First-principles data

With WC, we obtain for YMgCa2 (P4mm, No. 99) a volume of 33.2 Å³ per atom.

With PET-OMat-S+D3(BJ) (machine-learned potential), we obtain for Zr3SSe5 (P3m1, No. 156) (+2% biaxial strain in the (0001) plane) an energy relative to the unstrained structure of 7.399 meV per atom and a mean biaxial stress (tension positive) of 2.396 GPa.

With WC, we obtain for PbCd5SSe5 (R3, No. 146) a heat of formation of -0.48 eV per atom.

Calculations on InPdMg5 (P4/mmm, No. 123) with BLYP yield a calculated energy gap of 0.00 eV.

With HSE06, we obtain for SnGeO3 (R3, No. 146) a calculated energy gap of 3.52 eV.

With r2SCAN, we obtain for TaSi2C3 (P63mc, No. 186) a room-temperature resistivity of 126.2 micro-ohm cm.

Calculations on L12 Pd3Cr (-0.5% uniaxial strain along [001]) with LDA yield an electronic density of states near the Fermi level (within about 0.4 eV) of 1.216 states/eV per atom and a max. atomic spin moment ms of 2.854 μ_B.

Calculations on MoWSiGe3 (Cm, No. 8) (+1% uniaxial strain along [100]) with r2SCAN yield a volume of 14.7 Å³ per atom.

With BEEF-vdW, we obtain for Mo2Ti3 (R-3m, No. 166) an electronic density of states near the Fermi level (within about 0.2 eV) of 1.333 states/eV per atom.

With PBEsol, we obtain for YLaSbN2 (I4mm, No. 107) a lowest optical-branch frequency at the BZ center (negative for an imaginary mode) of 54.18 1/cm.

Calculations on CoPtSi2 (Pmn21) with SevenNet-l3i5 (machine-learned potential) yield a volume of 13.5 Å³ per atom.

Calculations on B2Al3N3P2 (R3m, No. 160) with r2SCAN yield a calculated energy gap of 0.00 eV.

Calculations on Ag2MgSrSi2 (P-3m1, No. 164) with r2SCAN yield a heat of formation of -0.22 eV per atom.

With RPA@r2SCAN, we obtain for Cu4SO3 (I-42m, No. 121) a heat of formation of -0.48 eV per atom.

Calculations on MoNbS2Se2 (P-6m2) (on the lattice of MoVS2Se2) with PBEsol yield an electronic density of states near the Fermi level (within about 0.2 eV) of 0.559 states/eV per atom.

Calculations on GaPSe4 (P-42c, No. 112) with HSE06+D3 yield a unit-cell parameter a of 6.091 Å, a unit-cell parameter c of 9.305 Å, a theoretical density of 4.007 g/cc, an average nearest-neighbor distance ⟨dNN⟩ of 2.251 Å, a minimum first-shell coordination distance d_min of Se of 2.219 Å and a first-shell Se bond distance (max.) of 2.409 Å.

With r2SCAN, we obtain for GaTi4Si (I422, No. 97) a theoretical density of 5.021 g/cc, an average nearest-neighbor distance ⟨dNN⟩ of 2.600 Å, a unit-cell parameter a of 6.205 Å, a unit-cell parameter c of 4.968 Å and a mean distance between the titanium site and the 15 closest atoms of 3.012 Å.

With GW (G₀W₀@HSE06), we obtain for AlInMg3S6 (R3m, No. 160) a calculated energy gap of 2.04 eV.

Calculations on SnPdSc (F-43m, No. 216) with PBEsol yield a heat of formation of -0.85 eV per atom.

With PBEsol, we obtain for Rh3WMg2 (P4/mmm, No. 123) a ρ0λ along c of 9.037 10⁻¹⁶ Ω m².

With PBEsol, we obtain for Ru2Gd (Fd-3m, No. 227) (on the lattice of GdFe2) an electronic density of states near the Fermi level (within about 0.2 eV) of 1.021 states/eV per atom and a max. atomic spin moment ms of 6.941 μ_B.

With GFN1-xTB (tight binding), we obtain for CSi3 (P-6m2) (+2.25% biaxial strain in the (0001) plane) a lowest optical-branch frequency at the BZ center (negative for an imaginary mode) of 86.79 1/cm.

Calculations on AgCaCl3 (P-31m, No. 162) with evGW0@r2SCAN yield a calculated Eg^dir of 5.851 eV.

With r2SCAN, we obtain for Al5CuRh4 (P4/mmm, No. 123) a volume of 13.2 Å³ per atom.